{"formula": "α-cristobalite SiO2(101) with 4.9 single silanols per nm²", "case": "band of the bend of OH bonded to Hf and Zr (mixed with the Zr-O stretch of OH bonded to Hf and Zr; the 3rd highest in wavenumber of 3 such; one mode per cell) at the reacting site after the step Zr-O-H* + HfCl4 → Zr-O-HfCl3* + HCl (earlier: ZrCl4 binds at O-H and loses Cl as HCl, then H2O replaces the grafted group's Cl with OH, releasing HCl (three times)), 1.6 nm² cell", "xc": "r²SCAN+rVV10", "remark": "such values missed their lab check in r2SCAN+rVV10; the product may have lower forms", "harmonic wavenumber [cm-1]": 467}
{"formula": "H-passivated Si(100)-2×1 surface made up of H–Si–Si–H dimers", "case": "band of the rock of CH3 bonded to O (mixed with the O-C stretch of CH3 bonded to O; 7 modes per cell) at the reacting site after the step Si-H* + Hf(OMe)4 → Si-Hf(OMe)3* + MeOH, computational cell 1.2 nm² in area", "xc": "rev-vdW-DF2", "remark": "the product may have lower forms", "harmonic wavenumber (intensity-weighted mean) [cm-1]": 1141}